First-principles data

According to DFT-PBEsol, InK$_{2}$CsCl$_{4}$ (P2/m) has a wavenumber of the lowest-lying optical phonon at the Brillouin zone centre (negative if imaginary) of 15.89 cm⁻¹, a mean electronic dielectric constant ε$_{∞}$ of 2.949 and a mean long-wavelength refractive index of 1.717. According to DFT (r2SCAN), Al2Se2Te (I41md) (-4.5% uniaxial strain along [100]) has a wavenumber of the lowest-lying optical phonon at the Brillouin zone centre (negative if imaginary) of 52.75 cm⁻¹, a mean electronic dielectric constant ε$_{∞}$ of 5.466 and a mean long-wavelength refractive index of 2.338. According to r2SCAN+D3(BJ), LuYRbF$_{7}$ (Amm2) has a wavenumber of the lowest-lying optical phonon at the Brillouin zone centre (negative if imaginary) of 53.07 cm⁻¹, a mean electronic dielectric constant ε$_{∞}$ of 2.140 and a mean long-wavelength refractive index of 1.463. At the PET-OMat-S (machine-learned potential) level, SnGeSe$_{4}$ (C2) (-3% strain applied along the [100] axis) shows a wavenumber of the lowest-lying optical phonon at the Brillouin zone centre (negative if imaginary) of 42.61 cm⁻¹. According to BEEF-vdW, cubic AlN (F-43m) (+3.6% shear deformation between [001] and [110]) has a wavenumber of the lowest-lying optical phonon at the Brillouin zone centre (negative if imaginary) of 623.9 cm⁻¹. According to hybrid DFT (HSE06), W$_{2}$ScB$_{4}$ (Immm) has a wavenumber of the lowest-lying optical phonon at the Brillouin zone centre (negative if imaginary) of 163.6 cm⁻¹. At the DFT (r2SCAN) level, Cs4Mg2Zn2As3P (Fmm2) shows a wavenumber of the lowest-lying optical phonon at the Brillouin zone centre (negative if imaginary) of 54.88 cm⁻¹. At the hybrid DFT (HSE06) level, CdZn3Se2Te2 (R3m) shows a wavenumber of the lowest-lying optical phonon at the Brillouin zone centre (negative if imaginary) of 30.59 cm⁻¹. At the PET-MAD-S 1.6 (machine-learned potential) level, RhHfLiGe (F-43m) shows a wavenumber of the lowest-lying optical phonon at the Brillouin zone centre (negative if imaginary) of 158.4 cm⁻¹. At the DFT-PBEsol level, Ir$_{2}$CaBaGe$_{6}$ (Amm2) shows a wavenumber of the lowest-lying optical phonon at the Brillouin zone centre (negative if imaginary) of 77.18 cm⁻¹. At the DFT (r2SCAN) level, AlAgTa (Imma) shows a wavenumber of the lowest-lying optical phonon at the Brillouin zone centre (negative if imaginary) of 51.39 cm⁻¹. At the MACE-MPA-0 (machine-learned potential) level, AlZnRh$_{2}$ (Fm-3m) (+1% strain applied along the [001] axis) shows a wavenumber of the lowest-lying optical phonon at the Brillouin zone centre (negative if imaginary) of 179.8 cm⁻¹. At the DFT-PBEsol level, SnGeSi$_{4}$ (P3m1) (+0.8% strain applied along the [0001] axis) shows a wavenumber of the lowest-lying optical phonon at the Brillouin zone centre (negative if imaginary) of 39.00 cm⁻¹. According to DFT (r2SCAN), YbCs$_{2}$Cl$_{4}$ (I4/mmm) has a wavenumber of the lowest-lying optical phonon at the Brillouin zone centre (negative if imaginary) of 38.52 cm⁻¹. At the Stillinger-Weber (force field) level, Zn$_{3}$CdS$_{3}$Se (R3m) (+1.5% shear deformation between [0001] and [11-20]) shows a wavenumber of the lowest-lying optical phonon at the Brillouin zone centre (negative if imaginary) of 58.78 cm⁻¹. At the MACE-MPA-0 (machine-learned potential) level, Hf3Ti2In (Cmmm) shows a wavenumber of the lowest-lying optical phonon at the Brillouin zone centre (negative if imaginary) of 77.35 cm⁻¹.